Q: What does r2SCAN+U give for BaMn3(P2O7)2 in P21/c, monoclinic?
A: The ΔE_hull is 0.0 meV per atom and the density ρ is 3.85 g cm⁻³.